Crystal & Symmetry & System & Method & Remark & Result \\
\hline
Bi2O2S & P-3m1 & - & MACE-MPA-0 (machine-learned potential) & without LO-TO splitting & highest Γ-point phonon frequency 383 cm-1 \\
H6O2ICl & R3m & - & HSE06+D3 & - & mean atomic volume 14.5 Å^3/atom \\
PbZn3S4 & P-43m, No. 215 & - & PET-OMat-S (machine-learned potential) & - & G_VRH 2.87 GPa; VRH Young's modulus 8.46 GPa; elastic constant C11 70.82 GPa; elastic constant C12 47.13 GPa; elastic constant C44 0.45 GPa; isotropic Poisson ratio (VRH) 0.474 \\
SrAl2Te4 & P4/nbm, No. 125 & ε_biax = -3% in the (110) plane, all other strains zero & PBEsol & - & E_strain 14.95 meV per atom; half-trace of the in-plane stress tensor (compression negative) -2.713 GPa \\
CsRbAuCl & F-43m & - & PBEsol & - & mean atomic volume 33.7 Å^3/atom \\
ScLaCuGa & F-43m, No. 216 & - & HSE06 & - & minimum optical phonon frequency ω_min at the Γ point (imaginary modes negative) 71.35 cm-1 \\
LiLa2CuO2Te2 & P-4m2 & - & PBEsol & - & minimum optical phonon frequency ω_min at the Γ point (imaginary modes negative) 65.59 cm-1; mean high-frequency relative permittivity 7.945; isotropically averaged refractive index n(λ → ∞) 2.819 \\
Cu2Sn3 & P-3m1 & - & r²SCAN & - & mean density of states in a window of roughly ±0.2 eV centred on EF 0.381 states/eV per atom; ħω_p (directional average) 8.712 eV; ωp (basal plane) 8.031 eV; ħω_p,c 9.934 eV; orientation-averaged ρλ product 8.272 10⁻¹⁶ Ω m²; ab-plane ρ × λ 9.575 10⁻¹⁶ Ω m² \\
AgZnAsO4 & I-4, No. 82 & (001) biaxial strain, ε = +0.75% & PBEsol & - & E_strain 0.328 meV per atom; half-trace of the in-plane stress tensor (compression negative) 0.478 GPa \\
InGaPAs & P3m1 & - & PBEsol & - & E_f -0.25 eV per atom \\
BeMn2O3 & Imm2, No. 44 & at the lattice parameters of BeZn2O3 & r²SCAN & - & magnetization M 1.67 μ_B/atom \\
F & Fmmm & at 3 GPa & HSE06+D3 & - & minimum optical phonon frequency ω_min at the Γ point (imaginary modes negative) -68.64 cm-1 \\
V4NbSi4 & I4/m, No. 87 & - & r²SCAN+SOC & - & mean density of states in a window of roughly ±0.2 eV centred on EF 0.715 states/eV per atom \\
B4PAsSb2 & Amm2 & -0.75% biaxial strain in the (010) plane & PBEsol & - & minimum optical phonon frequency ω_min at the Γ point (imaginary modes negative) 94.63 cm-1; lattice thermal conductivity at 300 K, averaged over x, y and z 173.4 W/(m K); mean phonon thermal conductivity κph at 300 K, excluding phonon-isotope scattering 208.3 W/(m K) \\
B3PAsSb & P3m1, No. 156 & ε_biax = -2.25% in the (0001) plane, all other strains zero & PET-MAD-S 1.6 (machine-learned potential) & - & E_strain 17.28 meV per atom; half-trace of the in-plane stress tensor (compression negative) -8.992 GPa \\
titanium monoselenide & P6_3/mmc, No. 194 & - & PET-OMAD-S (machine-learned potential) & - & minimum optical phonon frequency ω_min at the Γ point (imaginary modes negative) 177.0 cm-1 \\